Calculated properties

RPBE on rescaled rev-vdW-DF2 geometries gives Cl* on Ru(10-11) (1.5 Cl/nm², most stable site) (remark: the same calculation in rev-vdW-DF2 missed its lab check on pure metals) a chemisorption energy of Cl relative to HCl(g) − ½ H₂(g), negative if exothermic of -1.33 eV.

RPBE on rescaled rev-vdW-DF2 geometries predicts that atomic B on the ferromagnetic Ni(100) surface (1.8 B/nm², most stable site) (remark: the same calculation in rev-vdW-DF2 missed its lab check on pure metals) has a B chemisorption energy (gas ref. BH₃ − 3/2 H₂, exothermic negative) of -1.49 eV.

rev-vdW-DF2 on r²SCAN+rVV10 geometries predicts that one H2 molecule on free-standing monolayer 1H-MoSe2 with a vacancy of one Mo and three of its Se neighbours (cut from the upper face) (remark: r2SCAN+rVV10 missed its lab check on the few such cases measured; the defect has reconstructed, with an atom moved to another site; the molecule can also react with the sheet) has an energy of the upper-side physisorbed state relative to the separated gas and sheet, negative if bound of -0.067 eV.

r²SCAN+rVV10 on rescaled rev-vdW-DF2 geometries gives atomic C on the Al-terminated Al3Ti(110) surface (1.4 C atoms/nm², most stable site) (remark: the same calculation in rev-vdW-DF2 missed its lab check on pure metals) a reaction energy ΔE for CH₄(g) + * → C* + 2 H₂(g) (negative if exothermic) of 2.39 eV.

RPBE//r²SCAN+rVV10 gives the reaction InCl(g) → InCl* (adsorption of a growth species) on clean AlAs(001)-c(4×4)β (1.28 nm² supercell) (remark: not checked against measurements; a bond of the slab itself opens) an adsorption energy (negative if bound) of -0.04 eV.

r²SCAN+rVV10 gives one H2O molecule on free-standing graphene with a 16-atom hole (four rings, fused as in pyrene) whose 10 rim atoms each carry one F (remark: r2SCAN+rVV10 missed its lab check on the few such cases measured) a physisorption energy (negative if bound) of -0.263 eV.

rev-vdW-DF2//r²SCAN+rVV10 gives the reaction Sb2(g) → Sb2* (adsorption of a growth species) on adsorbate-free GaAs(111)A in its (2×2) phase (1.66 nm² surface cell) (remark: not checked against measurements) an adsorption energy E_ads (negative if bound) of -1.35 eV.

HSE06-D3(BJ) on r²SCAN+rVV10 geometries predicts that an isolated N₂ molecule on a perfect, unsupported InSe monolayer (remark: r2SCAN+rVV10 missed its lab check on the few such cases measured) has a physisorption energy (negative if bound) of -0.123 eV and an adsorption energy in the well inside the pore (vs. free gas, negative if bound) of 2.61 eV.

rev-vdW-DF2 on r²SCAN+rVV10 geometries predicts that one He atom on free-standing monolayer h-BN with a 13-atom hole (the three rings about one B) whose 9 rim atoms each carry one H (remark: r2SCAN+rVV10 missed its lab check on the few such cases measured) has a physisorption energy (negative if bound) of -0.028 eV.

ωB97M-V//r²SCAN+rVV10 gives the reaction As4(g) → As4* (adsorption of a growth species) on unpassivated clean InSb(110) surface (1.80 nm² surface cell) (remark: not checked against measurements) an adsorption energy E_ads (negative if bound) of -0.77 eV.